{"formula": "jadarite (NaLiHSiB3O8)", "xc": "DFT (r2SCAN)", "EFG tensor eigenvalue V_zz for Na [×10²¹ V/m²]": -1.57, "η_Q(Na)": 0.50, "modulus of the sodium nuclear quadrupole coupling e²Qq/h [MHz]": 3.95, "highest Na NQR frequency [MHz]": 2.06, "EFG tensor eigenvalue V_zz for Li [×10²¹ V/m²]": -0.063, "η_Q(Li)": 0.77}
{"formula": "Sc5Au2Sb", "sg": "I4/mcm", "xc": "DFT (r2SCAN)", "real part of the dielectric function at 633 nm": -1.4, "imaginary part of the dielectric constant at a wavelength of 633 nm": 14}
{"formula": "ZrPd6Au2", "sg": "P42/mnm", "xc": "DFT (r2SCAN)", "D(E_F) [per eV per atom]": 0.38}
{"formula": "Tl2HgPuCl6", "sg": "R3", "xc": "hybrid DFT (HSE06)", "calculated E_g [eV]": 1.7}